{"compound": "AlH(CH3O) adsorbed on the (110) facet of Al3Ta with Al as the terminating layer", "method": "rev-vdW-DF2", "shortest bond from adsorbate Al to surface Ta [Å]": 2.69, "shortest bond from adsorbate Al to surface Al [Å]": 2.82, "shortest bond from adsorbate O to surface Al [Å]": 1.90, "C-H bond length within the adsorbate [Å]": 1.10, "Al-O bond length within the adsorbate [Å]": 1.86, "C-O bond length within the adsorbate [Å]": 1.44}
{"compound": "the gas-phase dissociative electron attachment e⁻ + ZrH2Cl → ZrHCl + H⁻", "method": "r2SCAN-D4//ωB97X-D3(BJ)", "remark": "not checked against measurements; a structure keeps a stray imaginary mode", "thermochemical threshold energy at 0 K [eV]": 2.32}
{"compound": "ferroelectric LiNbO3", "space_group": "R3c", "system": "P dopant on a Nb site (P(Nb))", "method": "HSE06", "remark": "the host's gap is unsure", "transition level above valence band (+4/+2) [eV]": 1.79, "transition level below conduction band (+4/+2) [eV]": 3.44, "transition level above valence band (+2/0) [eV]": 1.90, "transition level below conduction band (+2/0) [eV]": 3.33}
{"compound": "Zr-doped t-HfO2 (P42/nmc) at 75% of cation sites, with dopants filling successive neighbouring cation planes perpendicular to the polar-phase c axis", "system": "fully relaxed Zr24Hf8O64 supercell", "method": "r2SCAN", "shortest edge of the pseudocubic cell [Å]": 5.084, "middle edge of the pseudocubic cell [Å]": 5.084, "longest edge of the pseudocubic cell [Å]": 5.220}
{"compound": "Cu2O(100) with 5.6 bridging OH per nm² (a model of copper's native oxide)", "system": "reaction RuCpEt(CO)2 → Ru(C5H5)Et(CO)* + CO (RuCpEt(CO)2 = dicarbonyl(cyclopentadienyl)(ethyl)ruthenium), 1.43 nm² cell", "method": "optB88-vdW//r2SCAN+rVV10", "remark": "not checked against measurements", "reaction energy (from the separated reactants to the adsorbed products) [eV]": 0.42, "reaction energy (from the separated reactants to the separated products) [eV]": 0.85, "desorption energy of the gaseous product [eV]": 0.44}
{"compound": "Ru_6 cluster supported on a MoSe2 monolayer", "system": "unreacted adsorbed state", "method": "r2SCAN+rVV10", "remark": "this method missed its lab check; the program warned about an electronic state; its magnetic state differs between methods", "energy of the heaped or upright form less the flat-lying form [eV]": -2.41}
{"compound": "the aqueous equilibrium [SnCl2(OH)2(H2O)2] + Cl⁻ + H⁺ ⇌ [SnCl3(OH)(H2O)2] + H2O", "method": "ωB97M-V/SMD//B3LYP-D4 with no outer waters and a literature proton hydration energy", "remark": "not checked against measurements, and ωB97M-V/SMD's mean absolute error on binding constants is 8.1 log units", "log10 of the equilibrium constant at 25 °C": 8.0, "standard Gibbs energy of reaction at 25 °C [kJ/mol]": -45.6}
{"compound": "monoclinic InGaZnO4", "space_group": "P2/m", "system": "Ir dopant on a Ga site (Ir(Ga)), ordered-cation model, N↑ − N↓ equivalent to 0 μB at q = +2 and 1 μB at q = +1", "method": "r2SCAN", "remark": "a lower electronic state was found; from an extrapolated curve; such barriers missed their lab check, and real ones can be far lower", "classical capture barrier from the configuration-coordinate curves (electron capture at charge +2) [eV]": 0.01}